r²SCAN run on perovskite Ti3AlC finished: net magnetic moment μ = 0.00 μB per atom
r²SCAN run on Y2ZrN3 (P-3m1, trigonal) finished: net magnetic moment μ = 0.00 μB per atom
r²SCAN run on AuTl2 (I4/mcm, tetragonal) finished: net magnetic moment μ = 0.00 μB per atom
r2SCAN+rVV10 run on GaGeSe (R-3m, rhombohedral) finished: net magnetic moment μ = 0.00 μB per atom
r²SCAN run on MgRu2Si (Cmcm, orthorhombic) finished: net magnetic moment μ = 0.00 μB per atom
r²SCAN run on YCuAl (P-62m, hexagonal) finished: net magnetic moment μ = 0.00 μB per atom
r²SCAN run on WC-type NbN finished: net magnetic moment μ = 0.00 μB per atom
r²SCAN run on ordered Zr0.8Ti0.2N (I4/m, tetragonal) finished: net magnetic moment μ = 0.00 μB per atom